| Formula | Space group | Functional | Bulk modulus [GPa] |
|---|---|---|---|
| F6GeNi | R-3 | r2SCAN+U | 41 |
| La2Sc2O | P-3m1 | r2SCAN meta-GGA | 45 |
| SeF4 | P212121 | r2SCAN+D4 | 11 |
| C3Mo2Ti2 | R-3m | r2SCAN meta-GGA | 276 |
| Ni2Ti3Zn3 | P-62m | r2SCAN meta-GGA | 137 |
| Mg2GaSn | Amm2 | r2SCAN+rVV10 | 51 |
| Co2Lu2Mn | Immm | r2SCAN meta-GGA | 92 |
| CaInSc | P63/mmc | r2SCAN meta-GGA | 48 |